Formula; Symmetry; Theory; Lowest optical phonon at the zone centre (negative if imaginary) [cm⁻¹]
SrAg4; I4/mmm, tetragonal; PET-MAD-S 1.6 (machine-learned potential); 70.70